Simulation summary

| Compound | Symmetry | Case | Method | Surface energy per unit area [J/m²] |
|---|---|---|---|---|
| Cu5La2Pd5 | Pmmm, orthorhombic | (013)-oriented surface | DFT (r2SCAN) | 1.46 |
| AlCuSTe | Cc, monoclinic | (110)-oriented surface | DFT (r2SCAN) | 0.43 |